First-principles data

a-HfO2 with a surface OH coverage of 6.7 per nm², reaction HfCl4 → HfCl3* + Cl* at a full inhibitor layer of CF3C2H4SH (bound by CF3C2H4SH + OH* → C3H4SF3* + H2O; 3.3 per nm²), lateral cell area 1.19 nm², under 10 Pa of gas | transition-state theory on r²SCAN+rVV10 (remark: not checked against measurements; from a constrained structure, not a true saddle; one patch of a glass that a learned potential made; the product can fall back, so it assumes a further step that takes 1 s; the top may be a constrained point on the way into the layer; with estimated vibrations) | lg(r_net / s⁻¹) per site, competing pathways excluded, T = 150 °C -7.6 | lg(r_net / s⁻¹) per site, competing pathways excluded, T = 250 °C -8.2 | lg(r_net / s⁻¹) per site, competing pathways excluded, T = 350 °C -9.0